{"formula": "hexagonal GaN", "case": "pair made of a manganese-on-gallium substitution and a vacancy on the nitrogen sublattice, total magnetic moment 3 μB for q = +2 and 4 μB for q = +1", "xc": "r2SCAN meta-GGA", "remark": "the carrier changes its orbital on the way; from an extrapolated curve; such barriers missed their lab check, and real ones can be far lower", "E_b,n (classical, CC diagram, q = +2 before capture) [eV]": 0.56}